Calculated properties

[ωB97M-V/SMD//B3LYP-D4] third transition state in the aqueous cleavage of the W-O bond of WO2(OH)-OWO2OH (a cluster model of WO3) by HO2⁻ (keeping its O-O bond), 3 further explicit waters, etchant at 1 mol/L, a path on which the metal first binds the new group; at this point: W-O breaks: W(central)–O(leaving) Wiberg index = 0.05, IAO charge on the central W atom = 2.07 e, IAO charge on the leaving O = -0.83 e
[LC-ωPBE-D3(BJ)/SMD//B3LYP-D4] wet-etch step in which HF and H3O⁺ in water jointly break the Ge-O bond of the SiGe cluster model GeH2(SiH3)-OH, reactants plus 3 explicit H2O, preformed etchant complex conc. 1 M, associative mechanism (remark: this method missed its lab check; rough, as its top isn't a saddle): Gibbs free energy barrier at 25 °C (largest rise from the reactants or any preceding minimum) = 28.3 kJ/mol, log10 of the per-bond transition state theory rate in s⁻¹ at 25 °C with 1 M preformed etchant complex = 7.8
[scalar-relativistic r²SCAN] isolated neutral Cu–Hf diatomic system, lowest state found, positive when the dipole vector (− to +) points toward Hf: electric dipole moment at an internuclear distance of 1.4 Å = 3.71 D, electric dipole moment at an internuclear distance of 1.5 Å = 2.38 D, electric dipole moment at an internuclear distance of 1.6 Å = 2.35 D, electric dipole moment at an internuclear distance of 1.8 Å = 2.00 D, electric dipole moment at an internuclear distance of 2 Å = 1.40 D, electric dipole moment at an internuclear distance of 2.2 Å = 1.20 D
[DD-PBE0] H at an interstitial site in amorphous In-Ga-Zn oxide (In:Ga:Zn = 5:1:6 at. ratio), 162-atom cell, configuration 6 (remark: a learned potential made the glass; not checked against measurements): charge transition level ε(+1/-1) below the CBM using the lowest-energy site of each charge state (-1 state restricted to the hydride) = -0.62 eV, (+1/-1) charge transition level below the conduction band minimum, between the most stable site of each charge state = -0.43 eV
[HSE06-D3(BJ)//r²SCAN+rVV10] bare wz-ZnO(10-10), ligand transfer O* + SO2Cl2 → O-SO2Cl* + Cl*, which hands Cl to a top Zn atom (originally bonded to 3 O), simulation cell with a 1.34 nm² cross-section parallel to the surface (remark: not checked against measurements): ΔE_ads before reaction (negative if bound) = -0.79 eV, reaction energy from the separated reactants to the product = -3.30 eV
[r²SCAN+rVV10//rev-vdW-DF2] SiH3SiHSiH3(a) → SiH3SiH(a) + SiH3(a) at the Si-terminated TaSi2(10-12) surface (remark: not checked against measurements; an adsorbate has partly split): ΔE of reaction with adsorbates at infinite separation = -0.97 eV
[CCSD(T)//ωB97X-D3(BJ)] gaseous SeCl(NCO), name: chloro(isocyanato)selenium (remark: not checked against measurements): IE_v = 9.19 eV, IP_ad = 9.04 eV, E(neutral) − E(anion) with both at the neutral equilibrium geometry = 0.66 eV, adiabatic electron affinity (AEA) = 2.28 eV, VDE (anion) = 3.85 eV
[scalar-relativistic ωB97M-V] an isolated pair of neutral Be and Ga atoms, lowest electronic state found, relative to the separate atoms (remark: not checked against measurements): pair potential V(r) at r = 0.1 Å = 8755.0 eV, pair potential V(r) at r = 0.125 Å = 6091.3 eV, pair potential V(r) at r = 0.15 Å = 4422.5 eV, pair potential V(r) at r = 0.2 Å = 2517.2 eV, pair potential V(r) at r = 0.25 Å = 1548.7 eV, pair potential V(r) at r = 0.3 Å = 1019.1 eV
[RPBE] individual ruthenium adatom on a two-monolayer pseudomorphic molybdenum film on Ta(110) (remark: not checked against measurements; the added element's arrangement is assumed): lowest hopping diffusion barrier = 0.601 eV
[r²SCAN with a full core hole] amorphous In-Ga-O with In:Ga = 1:1, O atom (neighbours Ga at 1.89 Å (which has 4 O), In at 2.05 Å (4 O), In at 2.10 Å (5 O); 2.53 Å from the defect) at an O vacancy (charge +2; the missing O was bonded to 3 In and 1 Ga; nearest metals In at 2.2 Å, Ga at 2.3 Å, In at 2.5 Å, In at 2.6 Å and Ga at 3.8 Å), spectral broadening 1 eV, measured ZnO peak used as the energy calibration standard (remark: not checked against measurements; a learned potential made the glass): O K-edge XANES peak height (absolute cross section, peak 1 of 4) = 0.87 Mb, cross section at the 2nd of 4 maxima in the O K-edge NEXAFS = 0.95 Mb, O K-edge XANES intensity at the top of peak 3 of 4 (as a cross section) = 0.88 Mb, σ_abs at the 4th of 4 O K-edge maxima = 0.36 Mb
[HSE06 on r²SCAN geometries] glassy Ga2O3, O atom (bonded to 3 Ga; 2.93 Å from the defect) at an O vacancy holding two H (charge +2; as one H on metal and a hydroxyl; the missing O was bonded to 3 Ga; nearest metals Ga at 1.8 Å, Ga at 1.9 Å, Ga at 2.4 Å, Ga at 3.1 Å and Ga at 3.5 Å) (remark: such values missed their lab check; a learned potential made the glass): C_Q(¹⁷O) = 5.41 MHz
[binary-encounter-Bethe (BEB) theory on Hartree-Fock orbitals with an ωB97M-V threshold] gaseous C(OH), name: hydroxocarbon (remark: not checked against measurements): kiz (Maxwellian, Te = 2 eV) = 1.4e-16 m³/s, kiz (Maxwellian, Te = 3 eV) = 8.8e-16 m³/s, kiz (Maxwellian, Te = 5 eV) = 4.8e-15 m³/s, kiz (Maxwellian, Te = 10 eV) = 2.3e-14 m³/s
[r²SCAN+rVV10] HNEt2 adsorbed on bare monoclinic ZrO2(-111), adsorbed as the whole molecule, 0.75 per square nanometre: shortest N(adsorbate)-Zr(surface) bond length = 2.40 Å, largest Δr(C–N) upon adsorption = 0.031 Å, largest Δr(C–H) upon adsorption = -0.014 Å
[DFT (r2SCAN)] glassy InGaZnO4, metal with a share of the trapped electrons at an O vacancy holding one H (charge -1; with two electrons trapped on metals) (remark: such values missed their lab check, which had only other elements; a learned potential made the glass; some sites may ionize in a larger cell; some sites aren't minima in HSE06; some sites include a lasting rearrangement of the glass; most sites are probably less stable than at charge +1): site-averaged magnitude of C_Q for ¹¹⁵In (36 sites with In in that position) = 286 MHz, ¹¹⁵In nuclear quadrupole coupling constant C_Q (absolute value, minimum over 36 indium sites) = 75 MHz, maximum magnitude of the ¹¹⁵In quadrupolar coupling constant C_Q over 36 In sites = 530 MHz, 1σ variation over 36 In sites in the unsigned ¹¹⁵In NMR quadrupolar coupling C_Q = 100 MHz, absolute value of C_Q(¹¹⁵In), averaged over the 11 sites with 3-fold oxygen coordination = 339 MHz, absolute value of C_Q(¹¹⁵In), averaged over the 16 sites with 4-fold oxygen coordination = 260 MHz
[DFT (r2SCAN)] amorphous In-Zn-O with In:Zn = 1:2, In atom (neighbours O at 2.08, 2.08, 2.15, 2.18 and 2.23 Å; nearest metal Zn at 3.10 Å; 4.15 Å from the defect) at an O vacancy (charge +1; the missing O was bonded to 2 In and 2 Zn; nearest metals In at 1.7 Å, Zn at 2.2 Å, Zn at 2.5 Å, In at 2.6 Å and Zn at 2.9 Å) (remark: not checked against measurements; a learned potential made the glass; it may ionize in a larger cell; this method's Ga and In couplings were 30 to 70% too small in two measured radicals; the isotropic part lacks core polarization; this form is never the stable one in HSE06): isotropic ¹¹⁵In HFCC = 57.3 MHz, principal value of A(¹¹⁵In) with the smallest magnitude = 54.8 MHz, ¹¹⁵In HFCC (intermediate-magnitude principal component) = 55.7 MHz, ¹¹⁵In hyperfine coupling tensor principal component (largest in magnitude) = 61.5 MHz
[r²SCAN+rVV10] Mg-doped rocksalt ZnO with 50% of the cation sites substituted, relaxed lattice parameters and positions (zero stress), one Zn24Mg24O48 SQS, no configurational averaging (remark: this method missed its lab check): relative energy (wurtzite phase = 0) = -54.4 meV per formula unit
[r²SCAN-D4//ωB97X-D3(BJ)] the gas-phase dissociative electron attachment e⁻ + MgH(OEt) → MgH + OEt⁻ (remark: not checked against measurements): thermochemical threshold at 0 K = 2.36 eV
[a collision-limit estimate on ωB97M-V//PBE0-D3(BJ)] gas-phase reaction InMe3(PMe3) → InMe3 + PMe3 (remark: not checked against measurements): log10 of the upper limit to the high-pressure-limit rate constant (s⁻¹) at 200 °C = 10.6, log10 of the upper limit to the high-pressure-limit rate constant (s⁻¹) at 300 °C = 11.9, log10 of the upper limit to the high-pressure-limit rate constant (s⁻¹) at 400 °C = 12.8
[PBEsol on HSE06 geometries] α-quartz SiO2 in P3221, As on Si's site next to F on O's site, charge +1, spin 1/2, about C1 symmetry, nucleus: Si with 4 O at 1.59 to 1.67 Å, 3.02 Å from the atom with the most spin (remark: this charge is never the stable one): Voronoi atomic spin population ρ = 0.001 electrons
[ωB97M-V//ωB97X-D3(BJ)] gas-phase dissociation ScCl2(OMe)⁻ → ScCl(OMe) + Cl⁻ (remark: not checked against measurements): fragmentation energy at 0 K = 2.88 eV
[transition-state theory on optB88-vdW//r²SCAN+rVV10] amorphous Si3N4 with 4.3 NH2 and 4.3 NH per 100 Å² of surface, reaction N-H* + MoCl5 → N-MoCl4* + HCl at a full inhibitor layer of acetic acid (bound by AcOH + NH2* → C2H3O2* + NH3; 4.3 per nm²), less one molecule per cell,, surface cell area 1.16 nm², p = 10 Pa (remark: not checked against measurements; a higher saddle may lie on the way; from a constrained structure, not a true saddle; its edge-sharing tetrahedra may be unusually reactive; one patch of a glass that a learned potential made; the by-product is still bonded; the slab has a lower form; with estimated vibrations): log10 of net reaction events per site per second at 250 °C, disregarding competing reactions = 4.1, log10 of net reaction events per site per second at 400 °C, disregarding competing reactions = 3.9, log10 of net reaction events per site per second at 550 °C, disregarding competing reactions = 3.1
[PBEsol on rescaled r²SCAN geometries] cubic iridium (Ir) in Fm-3m, free-standing (111) slab, 0.67 nm thick,, at 300 K, for charge transport in the [1-21] direction in a slab of 3 atomic planes (remark: not checked against measurements): ballistic conductance normalised to width = 17.8 G₀/nm, ballistic conductance per unit cross-sectional area = 2.08 ×10¹⁵ S/m², ratio of ballistic conductance per cross-sectional area to that of the bulk = 1.03, conductivity relative to bulk at the same constant relaxation time = 0.806
[PBEsol ΔSCF on r²SCAN+rVV10 geometries] clean W(110) surface, surface W atom (bonded to 10 W, and to 2 C of the adsorbate; level with the adsorbate-free surface's top heavy atom; one of 2 alike) beside reacted hexafluorobutadiene (split into 3 × F (on W) and C4F3 (on W)), coverage = 0.88/nm2 (remark: its lab check passed, but had no case like this; other products may be lower): W 4f7/2 binding energy (referenced to the Fermi level, calibrated to one measured line) = 31.16 eV, binding energy offset of the tungsten 4f7/2 photoemission peak from the substrate's own peak = -0.23 eV
[r²SCAN+rVV10] calcium-doped zinc blende ZnO, 8.33 at.% on the cation sublattice, relaxed lattice parameters and positions (zero stress), one Zn44Ca4O48 SQS, no configurational averaging (remark: not checked against measurements): unit-cell parameter a = 4.586 Å
[ωB97M-V//ωB97X-D3(BJ)] gas-phase ion-pair formation e⁻ + Se(vinyl) → Se⁻ + C2H3⁺ + e⁻ (remark: not checked against measurements): thermochemical threshold at 0 K = 9.67 eV
[r²SCAN+rVV10] wurtzite-structure Al0.67Sc0.33N with 8.33% of its cation sites occupied by Ga, stress-free, single Al28Sc16Ga4N48 special quasirandom structure, collective polarization reversal through the hexagonal-BN-like intermediate: transition-state cell volume normalised by the number of cation sites = 22.12 Å³, saddle-point c/a ratio = 1.286, calculated VBM–CBM gap (at the transition state) = 2.1 eV
[HSE06 on r²SCAN geometries] Sn-substituted InP (F-43m, In-site dopant fraction 6.25%, dopant concentration 1.2×10²¹ cm⁻³), ordered neutral dopants, r2SCAN+rVV10 lattice parameters of the pristine host, spin-orbit coupling neglected (remark: not checked against measurements): change in energy on doping of the lowest component of the split majority-spin conduction band edge = -0.259 eV, spectral weight of the lowest majority-spin level of the split conduction band minimum = 90 %, doping-induced conduction band edge shift ΔEc for the second split level from the bottom (majority spin) = 0.977 eV, spectral weight of the second-lowest level into which the conduction band edge splits (majority spin) = 9 %
[r²SCAN+rVV10] wz-GaN with Ge and compensating vacancies on 18.8% and 6.25% of the cation lattice sites, respectively, zero stress, one Ga36Ge9N48 special quasirandom structure (SQS), single-domain (remark: not checked against measurements): piezoelectric constant e33 = 0.79 C/m2, piezoelectric constant e31 = -0.43 C/m2, piezoelectric constant e15 = -0.30 C/m2, e31,f = -0.61 C/m2
[transition-state theory on RPBE//r²SCAN+rVV10] diamond(111), with one H on each top C atom, etch step (*C)3CH + H2O(g) → (*C)3C(OH) + H2(g) (H2O replacing H), 0.88 nm² cell (remark: r2SCAN+rVV10 missed its lab check on barriers): log10 of the rate per vacant site in s⁻¹ for barrier crossing from the gas phase, 1 Torr and 25 °C = -60.4, log10 of the rate per vacant site in s⁻¹ for barrier crossing from the gas phase, 1 Torr and 250 °C = -32.4, log10 of the rate per vacant site in s⁻¹ for barrier crossing from the gas phase, 1 Torr and 600 °C = -17.2
[r²SCAN on HSE06 geometries] 4H-carborundum, copper substitutional on silicon, 4H polytype, charge -2, spin 1/2, on the hexagonal site of Si, about Cs symmetry, nucleus: C with 4 Si at 1.88 to 1.90 Å, 4.76 Å from the atom with the most spin, mean of 4 alike (remark: in a test radical the isotropic part was over 25% off the all-electron value): ¹³C isotropic hyperfine parameter a_iso = 3.95 MHz, dipolar part of the ¹³C hyperfine interaction, (A∥ − A_iso)/2 = 1.16 MHz
[RPBE ΔSCF on r²SCAN+rVV10 geometries] bare TiN(100) surface, surface N atom (bonded to 5 Ti, and to Hf of the adsorbate; 0.3 Å above the adsorbate-free surface's top heavy atom) beside intact adsorbed HfCp(NMe2)3, coverage = 0.86/nm2 (remark: its lab check passed, but had no case like this): N 1s binding energy (referenced to the Fermi level, calibrated to one measured line) = 397.33 eV, binding energy offset of the nitrogen 1s photoemission peak from the substrate's own peak = 0.11 eV
[r²SCAN with half a core hole] amorphous In-Ga-Zn oxide (In:Ga:Zn = 1:1:2), O atom (neighbours Zn at 1.92 Å (which has 4 O), In at 2.13 Å (5 O), Ga at 2.16 Å (4 O), In at 2.21 Å (6 O); 2.45 Å from the defect) at an O vacancy (charge 0; the missing O was bonded to 2 Ga and 1 Zn; nearest metals Ga at 1.6 Å, Ga at 1.6 Å, Zn at 2.4 Å, Zn at 3.2 Å and Zn at 3.6 Å), 1 eV broadening, energy scale calibrated to ZnO's measured peak (remark: not checked against measurements; a learned potential made the glass): O K-edge XANES peak height (absolute cross section, peak 1 of 2) = 1.55 Mb, cross section at the 2nd of 2 maxima in the O K-edge NEXAFS = 0.88 Mb